Calculated properties

InGaZnO4 in a low-density amorphous state at 4.75 g/cm³, In atom (neighbours O at 2.13, 2.15, 2.15, 2.24, 2.29 and 2.50 Å; nearest metal Ga at 3.09 Å; 2.07 Å from the defect) at an O vacancy (charge +1; the missing O was bonded to 1 In, 1 Ga and 2 Zn; nearest metals Ga at 2.0 Å, In at 2.1 Å, Zn at 2.7 Å, Zn at 2.8 Å and In at 3.3 Å) / r2SCAN (remark: a learned potential made the glass; this form is never the stable one in HSE06) / s contribution to the local spin moment in the PAW sphere: 0.004 electrons / p-orbital spin population in the atom's PAW sphere: 0.001 electrons / d-projected spin population within the atomic PAW sphere: 0.001 electrons